crystal & system & functional & remark & result \\
\hline
bare (110) face of tungsten & reaction HfCl4 → HfCl3* + Cl* at a full inhibitor layer of ethanethiol (bound by EtSH → C2H5S* + ½ H2; 6.1 per nm²), less one molecule per cell,, 1.48 nm² surface unit cell & rev-vdW-DF2//r²SCAN+rVV10 & not checked against measurements & ΔE, separated reactants → adsorbed products -1.20 eV \\
reaction Rh(EtCp)(CO)2* → Rh(cyclo[C(CHCH3)CHCHCHCH])(CO)2* + H* on Rh(111) & - & r²SCAN+rVV10//rev-vdW-DF2 & this method puts whole depositions too far uphill; a ligand is bound by another atom than usual; the slab's lower magnetic state isn't used & reaction energy at infinite separation of the adsorbed species -1.08 eV \\
the reaction SiHCH2CHCH2* → CH2CHCH2* + SiH* on Si-terminated MnP-type RhSi(011) (axes b < a < c) & - & r²SCAN+rVV10//rev-vdW-DF2 & not checked against measurements & reaction energy at infinite separation of the adsorbed species 0.33 eV \\
surface step BHOC(CH₃)(CHC(CH₃)(O))* → BOC(CH₃)(CHC(CH₃)(O))* + H* on the Mo(110) surface & - & r²SCAN+rVV10//rev-vdW-DF2 & not checked against measurements & reaction energy at infinite separation of the adsorbed species 0.03 eV \\
bare (0001) face of ruthenium & reaction Ru(tmm)(CO)3 → Ru(tmm)(CO)2* + CO* (Ru(tmm)(CO)3 = tricarbonyl(trimethylenemethane)ruthenium) at a full inhibitor layer of HCOOH (bound by HCOOH → CHO2* + ½ H2; 7.6 per nm²), less one molecule per cell,, 1.57 nm² surface unit cell & rev-vdW-DF2//r²SCAN+rVV10 & not checked against measurements; the inhibitors move aside, over an unknown barrier & ΔE, separated reactants → adsorbed products -0.16 eV \\
Br ligand loss on Al/Sc-terminated Al₃Sc(111) (Al(CH₃CH(CH₂)CH₃)Br₂* → Al(CH₃CH(CH₂)CH₃)Br* + Br*) & - & r²SCAN+rVV10//rev-vdW-DF2 & this method puts whole depositions too far uphill & reaction energy at infinite separation of the adsorbed species -0.23 eV \\
m-ZrO₂(1̄11) hydroxylated with 4.5 bridging OH nm⁻² & reaction O-H* + Ru(EtCp)2 → O-Ru(EtCp)* + EtCpH (Ru(EtCp)2 = bis(ethylcyclopentadienyl)ruthenium) at a full inhibitor layer of acetylacetone (enol) (bound by Hacac + OH* → C5H7O2* + H2O; 3.0 per nm²), less one molecule per cell,, 1.33 nm² surface unit cell & r²SCAN+rVV10 & not checked against measurements; the reference layer relaxed to a lower form & ΔE, separated reactants → adsorbed products 1.11 eV; ΔEr for non-interacting reactants going to non-interacting products 1.26 eV \\
amorphous Al₂O₃ with 7.2×10¹⁴ OH/cm² & reaction [C2H5O]* + Ru(tmm)(CO)3 → [C2H5O]Ru(tmm)(CO)2* + CO (Ru(tmm)(CO)3 = tricarbonyl(trimethylenemethane)ruthenium) at a full inhibitor layer of ethanol (bound by EtOH + OH* → C2H5O* + H2O; 5.4 per nm²), less one molecule per cell,, 1.11 nm² surface unit cell & rev-vdW-DF2//r²SCAN+rVV10 & not checked against measurements; one patch of a glass that a learned potential made; the separated products may be too high; the slab has a lower form & ΔEr for non-interacting reactants going to non-interacting products 1.29 eV \\
the reaction SiF3I* → SiF2I* + F* on Si-terminated NiSi2(111) & - & RPBE//rev-vdW-DF2 & not checked against measurements & reaction energy at infinite separation of the adsorbed species -0.57 eV \\
Si₃₀B₈O₇₂ glass (a borosilicate with cation ratio B:Si = 4:15) & reaction Si-O + H2O → Si-OH + H-O of one molecule with one Si-O bond, 3-bond average, typical sites & r²SCAN on r²SCAN+rVV10 geometries & the same calculation in r2SCAN+rVV10 missed its lab check on reaction energies; the glass is a bond-switching model & ΔEr with respect to the isolated gas molecule and the empty glass host (exothermic if < 0) 0.49 eV \\
H-terminated Si(111) (one H per surface Si atom) & etch step (*Si)GeHCl2 → *SiH + GeCl2(g) (GeCl2 leaving), 1.15 nm² supercell & RPBE//r²SCAN+rVV10 & not checked against measurements & reaction energy (to the adsorbed products, before desorption) 0.15 eV \\
the reaction SiF2I* → SiF2* + I* on Ni/Si-terminated NiSi(111) & - & r²SCAN+rVV10//rev-vdW-DF2 & not checked against measurements & reaction energy at infinite separation of the adsorbed species -0.59 eV \\
Hf₂Si₂O₅N₂ (amorphous) & reaction Si-N + HF → Si-F + H-N of one molecule with one Si-N bond, 2-bond average, typical sites & rev-vdW-DF2 on r²SCAN+rVV10 geometries & the same calculation in r2SCAN+rVV10 missed its lab check on reaction energies; a learned potential made the glass; the search is unsure in glasses with a metal; many such bonds gave no path; at some sites the attacked bond doesn't fully break & ΔEr with respect to the isolated gas molecule and the empty glass host (exothermic if < 0) -0.28 eV \\
bare (111) face of copper & reaction HfCp(NMe2)3 → C11H22HfN3* + H* (by C-H scission; HfCp(NMe2)3 = (cyclopentadienyl)tris(dimethylamido)hafnium) at a full inhibitor layer of 3-hexyne (bound by hexyne → C6H9* + ½ H2; 2.7 per nm²), 1.48 nm² surface unit cell & r²SCAN+rVV10 & not checked against measurements; a product has no bond to the surface, and might desorb; the inhibitors move aside, over an unknown barrier & ΔE, separated reactants → adsorbed products 0.60 eV \\
surface reaction Ir(CO)₄_ads → Ir(CO)₃_ads + CO_ads over Ir(111) & - & RPBE//rev-vdW-DF2 & this method puts whole depositions too far uphill; a ligand is bound by another atom than usual & reaction energy at infinite separation of the adsorbed species -1.10 eV \\
AlH(CH₃)Br(ads) → AlH(CH₃)(ads) + Br(ads) on Al-terminated Al₃Ti(110) & - & rev-vdW-DF2 & this method puts whole depositions too far uphill & reaction energy at infinite separation of the adsorbed species 0.15 eV \\
Mo(NH₃)Br₃* → Mo(NH₂)Br₃* + H* on the Mo/N-terminated β-Mo₂N(001) surface & - & RPBE//rev-vdW-DF2 & this method puts whole depositions too far uphill & reaction energy at infinite separation of the adsorbed species -0.80 eV \\
C₂H₅* dissociation into CH₃CH* and H* on the Si-terminated C49-TiSi₂(021) surface (a < c < b) & - & RPBE//rev-vdW-DF2 & not checked against measurements & reaction energy at infinite separation of the adsorbed species 0.57 eV \\
*Al(CH₃)₂Cl → *Al(CH₃)₂ + *Cl on the Al/Co-terminated CoAl(110) facet & - & RPBE//rev-vdW-DF2 & this method puts whole depositions too far uphill & reaction energy at infinite separation of the adsorbed species -0.19 eV \\
amorphous HfO₂ with 6.7×10¹⁴ OH/cm² & reaction [C5H9O2]* + Hf(NMe2)4 → NMe2* + [C5H9O2]Hf(NMe2)3* (Hf(NMe2)4 = tetrakis(dimethylamido)hafnium) at a full inhibitor layer of pivalic acid (bound by tBuCOOH + OH* → C5H9O2* + H2O; 3.3 per nm²), less one molecule per cell,, 1.19 nm² surface unit cell & ωB97M-V//r²SCAN+rVV10 & not checked against measurements; in the adsorbed product the ligand only bridges to the surface; one patch of a glass that a learned potential made & ΔE, separated reactants → adsorbed products -0.76 eV \\
the reaction Ni(tmeda)* → Ni(CH3N(CH2)CH2CH2N(CH3)CH3)* + H* on Al/Ni-terminated NiAl(110) & tmeda: tetramethylethylenediamine & optB88-vdW//rev-vdW-DF2 & this method puts whole depositions too far uphill & reaction energy at infinite separation of the adsorbed species 0.46 eV \\
a-Si₃N₄ with 4.3 NH₂/nm² and 4.3 NH/nm² & reaction C5H9O2* + H2 → tBuCOOH + H* at a full inhibitor layer of pivalic acid (bound by tBuCOOH + NH2* → C5H9O2* + NH3; 3.4 per nm²), 1.16 nm² surface unit cell & HSE06-D3(BJ)//r²SCAN+rVV10 & r2SCAN+rVV10 missed its lab check on layers' densities and losses; its edge-sharing tetrahedra may be unusually reactive; one patch of a glass that a learned potential made; the slab has a lower form & ΔE, separated reactants → adsorbed products 0.07 eV; ΔEr for non-interacting reactants going to non-interacting products 1.04 eV; desorption energy of the gaseous by-product 0.97 eV \\
amorphous WO₃ with 4.1 OH/nm² (model of the native oxide on W) & reaction O-H* + Ru(EtCp)2 → O-Ru(EtCp)* + EtCpH (Ru(EtCp)2 = bis(ethylcyclopentadienyl)ruthenium) at a full inhibitor layer of butylphosphonic acid (bound by BuPO3H2 + OH* → PC4H10O3* + H2O; 1.4 per nm²), less one molecule per cell,, 1.46 nm² surface unit cell & HSE06-D3(BJ)//r²SCAN+rVV10 & not checked against measurements; one patch of a glass that a learned potential made; the separated products may be too high & ΔEr for non-interacting reactants going to non-interacting products 0.80 eV \\
borophosphosilicate glass (BPSG) with 3 B and 2 P atoms per 14 Si atoms (Si₂₈B₆P₄O₇₅ cell) & reaction Si-O + NH3 → Si-NH2 + H-O of one molecule with one Si-O bond, lowest value found among bonds of this type & r²SCAN+rVV10 & this method missed its lab check on reaction energies; the glass is a bond-switching model & ΔEr with respect to the isolated gas molecule and the empty glass host (exothermic if < 0) -0.25 eV \\
CH₃O(ads) → HCHO(ads) + H(ads) on Al-terminated RuAl(100) & - & optB88-vdW//rev-vdW-DF2 & not checked against measurements & reaction energy at infinite separation of the adsorbed species 0.49 eV \\
reaction Ru(chd)* → Ru* + chd* on Ru/Si-terminated CsCl-type RuSi(110) & chd: 1,3-cyclohexadiene & r²SCAN+rVV10//rev-vdW-DF2 & this method puts whole depositions too far uphill & reaction energy at infinite separation of the adsorbed species 0.96 eV \\
amorphous SiO2 with 4.1 OH per nm² & reaction O-H* + (O)2AlMe* → (O)3Al* + CH4 (later ligand exchange; following O-H* + AlMe3 → O-AlMe2* + CH4 and then O-H* + O-AlMe2* → (O)2AlMe* + CH4; the grafted Al is bonded to two O and one OH of the surface), 1.45 nm² cell & HSE06-D3(BJ)//r²SCAN+rVV10 & not checked against measurements; one patch of a glass that a learned potential made & reaction energy to the separated products 0.12 eV \\
*CH₃CH₂CHC → *CH₃CHCHC + *H on the Al/Ir-terminated IrAl(110) facet & - & rev-vdW-DF2 & not checked against measurements & reaction energy at infinite separation of the adsorbed species 0.07 eV \\
bare tetragonal W2N(001), of the β-Mo2N type & reaction MoO2Cl2 → MoO2Cl* + Cl*, 1.46 nm² cell & RPBE//r²SCAN+rVV10 & not checked against measurements; its electronic state is in doubt; the product is barely a minimum; the slab has a lower form & ΔE, separated reactants → adsorbed products -3.79 eV \\
Si₃H₈* + I* -> SiH₃SiH₂SiH₂* + HI* step on the Si-terminated tetragonal MoSi₂(112) slab & - & r²SCAN+rVV10//rev-vdW-DF2 & not checked against measurements & reaction energy at infinite separation of the adsorbed species 0.65 eV \\
Nb(110) whose terrace holds 0.8 Cl atoms per nm² & etch step *NbCl4 + *Cl → NbCl5(g) (the Nb is an adatom, and takes Cl from the terrace), surface unit cell of 1.23 nm² & rev-vdW-DF2//r²SCAN+rVV10 & not checked against measurements & reaction energy to the separated products 6.70 eV \\
reaction Ti(N(CH3)2)3(Cp)* → Ti(N(CH3)2)3* + (Cp)* on Si-terminated TiSi(210) (axes b < c < a) & - & RPBE//rev-vdW-DF2 & this method puts whole depositions too far uphill & reaction energy at infinite separation of the adsorbed species -0.86 eV \\